Calculated properties

low-density amorphous structure of InGaZnO<sub>4</sub> at 4.75 grams per cubic centimetre, O atom (bonded to 2 In, 1 Ga and 1 Zn at 1.83 to 2.28 Å), quenched sample no. 2, free of defects | r2SCAN with semicore states (remark: such values missed their lab check; a learned potential made the glass; the sign means little, as η is near 1) | ¹⁷O NMR quadrupolar coupling parameter C_Q: 4.19 MHz